Crystal	Theory	Remark	Result
a single W adatom on Cu(110) under 3% of biaxial tension	r2SCAN+rVV10	not checked against measurements; the adatom is metastable, as it's lower once it enters or rearranges the surface; functionals disagree on its spin	E_a for hopping along the second-fastest diffusion direction 1.711 eV; energy barrier for the exchange mechanism with a surface atom 0.124 eV
single In adatom on clean GaN(101̄0)	r2SCAN+rVV10	this method missed its lab check on barriers; the search for paths was incomplete; a saddle lies slightly off the traced path	E_a for hopping along the second-fastest diffusion direction 0.949 eV
single C_ad on clean NiSi(010) (standard Pnma setting, b shorter than a and c)	rev-vdW-DF2	the same calculation in r2SCAN+rVV10 missed its lab check on barriers; the thin slab distorts; the surface is metastable, as it has a lower form	E_a for hopping along the second-fastest diffusion direction 1.713 eV
one adsorbed iron atom on a dimerized Si(100)-(2×1) surface whose dimer atoms each carry a single hydrogen atom	r2SCAN+rVV10	this method missed its lab check on barriers; the adatom is metastable, as it's lower once it enters or rearranges the surface; it may sink or react before it hops; it lies within the top layers, so is no ordinary adatom	E_a for hopping along the second-fastest diffusion direction 1.445 eV